Computed values

| Crystal | Case | Functional | Remark | Bond-averaged H-O ICOHP for added H atoms with O coordination number 1 [eV] | ICOBI-derived mean bond order of H–O bonds formed by added H having 1 O in the first coordination shell |
|---|---|---|---|---|---|
| (-111) surface of monoclinic HfO2, bare at first, then loaded with 10.7 HCl per nm² | A = 1.31 nm² per surface cell | r²SCAN+rVV10 | a rebuilt layer, which a real surface needn't reach; from a provisional projection | -8.75 | 0.70 |